HfZr<sub>2</sub>S<sub>6</sub> (11-20) surface (P-3m1, #164), 4.7 Å thin film | r2SCAN | mean distance to the nearest neighbour 2.482 Å | distance between the film's outermost nuclei 2.742 Å | shortest distance between two atoms 2.469 Å
ordered Sn<sub>0.6</sub>Ge<sub>0.4</sub>Se<sub>2</sub> (P-3m1, #164), neutral Se vacancy defect (site 1 of 5), supercell size: 45 atoms, reference: pure elements | LDA (remark: doubtful: it includes the strain energy of another functional's geometry) | defect formation energy 1.48 eV
V<sub>4</sub>Ni<sub>2</sub>P<sub>3</sub>, (010) thin film, film thickness ca. 10 Å, Miller–Bravais indices {10-10} in the underlying hexagonal lattice | HSEsol | density of states within about 0.2 eV of the Fermi level 0.475 states/eV per atom
Sr<sub>3</sub>Au<sub>2</sub>Sn<sub>2</sub> (001) surface (C2/m, #12), 15.1 Å thin film | optPBE-vdW | density of states within about 0.2 eV of the Fermi level 0.831 states/eV per atom